Simulation summary

Task: estimate the optB88-vdW result for orthorhombic ordered YMg<sub>1.5</sub>Zn<sub>2.5</sub> in Amm2, no. 38.
Answer: average volume per atom 20 Å^3/atom

Q: What does SCAN give for CaAl2ZrO6 in P4/mmm (remark: without LO-TO splitting)?
A: The highest phonon wavenumber at q = 0 (without LO–TO splitting) is 845 cm^-1.

Task: estimate the PBE result for tetragonal Na<sub>2</sub>Re<sub>2</sub>AsP in P4mm, no. 99 (-1.5% biaxial strain in the (001) plane).
Answer: lattice parameter a 3.907 Å, unit cell dimension c 7.288 Å, density ρ 7.826 g/cc, average nearest-neighbor distance 2.625 Å, min. As–1NN distance 2.543 Å and longest center-to-vertex distance in the As coordination polyhedron 2.543 Å

Q: What does PW91 give for trigonal CoPdNi in P3m1, no. 156?
A: The magnetic moment per atom is 0.9 μB per atom.